Simulation summary

| compound | space group | theory | result |
|---|---|---|---|
| BaYPt2Ga2 | P-3m1 | r²SCAN | electrons per atom (filled shells, Ga 4s) 1.4; band centre from the Fermi level (filled shells, Ga 4s) -6.46 eV; electrons per atom (filled shells, Ga 4p) 2.3; band centre from the Fermi level (filled shells, Ga 4p) -2.65 eV |
| Cs2CaSnF6 | Fm-3m | r²SCAN | electrons per atom (filled shells, Cs 5p) 5.9; band centre from the valence band top (filled shells, Cs 5p) -7.43 eV; electrons per atom (filled shells, Sn 5s) 1.8; band centre from the valence band top (filled shells, Sn 5s) -3.24 eV; electrons per atom (filled shells, Sn 5p) 0.7; band centre from the valence band top (filled shells, Sn 5p) -4.66 eV |
| Mg4Ir3Zn | I4/mmm | r²SCAN | electrons per atom (filled shells, Ir 5d) 8.7; band centre from the Fermi level (filled shells, Ir 5d) -2.08 eV; electrons per atom (filled shells, Zn 3d) 10; band centre from the Fermi level (filled shells, Zn 3d) -7.52 eV |
| AgCu3F7 | C2/m | r2SCAN+U | electrons per atom (filled shells, Ag 4d) 9.9; band centre from the valence band top (filled shells, Ag 4d) -0.72 eV; electrons per atom (filled shells, Cu 3d) 9.1; band centre from the valence band top (filled shells, Cu 3d) -4.06 eV; electrons per atom (filled shells, F 2p) 5.7; band centre from the valence band top (filled shells, F 2p) -4.18 eV |